DFT results

Experiment gives Cu (Fm-3m) a plasma energy of 9.3 eV (bulk). MS0 predicts that Cu (Fm-3m) has a DOS near E$_F$ (about ±0.2 eV) of 0.291 states/eV per atom, an average band velocity magnitude at E$_F$ of 11.10 10⁵ m/s, a directionally averaged bare plasma frequency of 9.221 eV and an orientationally averaged ρλ figure of merit of 6.461 10⁻¹⁶ Ω m².
r²SCAN predicts that Pt3Zn (P-6m2) has a DOS near E$_F$ (about ±0.2 eV) of 0.789 states/eV per atom, an average band velocity magnitude at E$_F$ of 5.030 10⁵ m/s, a directionally averaged bare plasma frequency of 7.035 eV, an ω$_p$ (basal plane) of 7.570 eV, an unscreened plasma frequency along c of 5.817 eV and an orientationally averaged ρλ figure of merit of 6.688 10⁻¹⁶ Ω m².
HSE gives ZrTiV2Si2 (P4mm) (on the lattice of ZrTiTa2Si2) a DOS near E$_F$ (about ±0.2 eV) of 0.422 states/eV per atom.
optB88-vdW predicts that YAlSi (P-62m) has a DOS near E$_F$ (about ±0.2 eV) of 0.337 states/eV per atom.
r2SCAN+D3(BJ) predicts that HfSnS2Te2 (P3m1) (+2% uniaxial strain along [11-20]) has a DOS near E$_F$ (about ±0.2 eV) of 0.170 states/eV per atom, a strain energy of 2.688 meV per atom and a longitudinal stress in uniaxial tension (+) or compression (−) of 1.527 GPa.
LDA gives NbMoTe$_4$ (P-6m2, #187) a DOS near E$_F$ (about ±0.2 eV) of 0.577 states/eV per atom.
LDA gives LaIrNi (Imma, #74) a DOS near E$_F$ (about ±0.2 eV) of 0.644 states/eV per atom.
rMS-RPBEl predicts that TiIrPdCu (F-43m, #216) has a DOS near E$_F$ (about ±0.2 eV) of 0.311 states/eV per atom and an average band velocity magnitude at E$_F$ of 4.094 10⁵ m/s.
BLYP gives Ti$_2$RhZn (Fm-3m, #225) (lattice fixed to that of Sc$_2$RhZn) a DOS near E$_F$ (about ±0.2 eV) of 1.417 states/eV per atom and an average band velocity magnitude at E$_F$ of 2.017 10⁵ m/s.
LDA+U predicts that Ba$_3$CoN$_2$O (P4/mmm, #123) has a DOS near E$_F$ (about ±0.2 eV) of 0.116 states/eV per atom, a spin polarization P close to the Fermi level of 62.93 % and a maximum local spin moment of 2.265 μB.
LDA gives MgTi2Pd3 (P4/mmm) a DOS near E$_F$ (about ±0.2 eV) of 1.075 states/eV per atom.
rev-vdW-DF2 predicts that TiCuAl$_3$ (I4mm, #107) (remark: doubtful: the average over energy may be far from the value at the Fermi level itself, and can even change the other way) has a DOS near E$_F$ (about ±0.2 eV) of 0.418 states/eV per atom.
rev-vdW-DF2 predicts that Au$_3$Pd$_2$ (Immm, #71) has a DOS near E$_F$ (about ±0.2 eV) of 0.402 states/eV per atom.
GGA-PBEsol predicts that ZrZn (Pnma, #62) has a DOS near E$_F$ (about ±0.2 eV) of 0.633 states/eV per atom.
LAK gives ZrTaV$_2$Ge$_2$ (P4mm, #99) a DOS near E$_F$ (about ±0.2 eV) of 0.361 states/eV per atom.
AM05 gives Tl$_2$Au$_2$Se$_3$S (Amm2, #38) (uniaxially strained by +1.2% along [010]) a DOS near E$_F$ (about ±0.2 eV) of 0.079 states/eV per atom.
LDA gives InAlBSb3 (P3m1) a DOS near E$_F$ (about ±0.2 eV) of 0.092 states/eV per atom, a Hill-averaged shear modulus G$_H$ of 30.19 GPa, a polycrystalline Young's modulus (Hill) of 77.40 GPa, a C$_{11}$ of 92.69 GPa, a C$_{12}$ of 37.04 GPa and a C$_{13}$ of 34.95 GPa.
GGA-PBEsol predicts that TiV$_2$RuN$_2$ (Imm2, #44) has a DOS near E$_F$ (about ±0.2 eV) of 0.642 states/eV per atom, a Hill-averaged shear modulus G$_H$ of 116.2 GPa, a polycrystalline Young's modulus (Hill) of 299.4 GPa, a directionally averaged bare plasma frequency of 2.032 eV, an orientationally averaged ρλ figure of merit of 26.49 10⁻¹⁶ Ω m² and a Poisson's ratio (Hill) of 0.288.
TM gives Hf2ZrVN4 (Pmm2) a DOS near E$_F$ (about ±0.2 eV) of 0.454 states/eV per atom.
HSE gives TiHg (P4/nmm, #129) (remark: doubtful) a DOS near E$_F$ (about ±0.2 eV) of 0.503 states/eV per atom and an average band velocity magnitude at E$_F$ of 4.180 10⁵ m/s.
GGA-PBEsol predicts that PdAu$_2$Sn$_4$ (R-3m, #166) has a DOS near E$_F$ (about ±0.2 eV) of 0.421 states/eV per atom, a Hill-averaged shear modulus G$_H$ of 19.73 GPa, a polycrystalline Young's modulus (Hill) of 55.12 GPa, a C$_{11}$ of 114.4 GPa, a C$_{12}$ of 79.21 GPa and a C$_{13}$ of 71.38 GPa.
HSEsol predicts that NiAlP (F-43m) has a DOS near E$_F$ (about ±0.2 eV) of 0.106 states/eV per atom.
HSE06+D3(BJ) predicts that Hf2SnSe4Te2 (P3m1) (on the lattice of Hf2TiSe4Te2) has a DOS near E$_F$ (about ±0.2 eV) of 0.127 states/eV per atom.
AM05+SOC predicts that Ir$_4$NiAu (P4/mmm, #123) has a DOS near E$_F$ (about ±0.2 eV) of 1.162 states/eV per atom.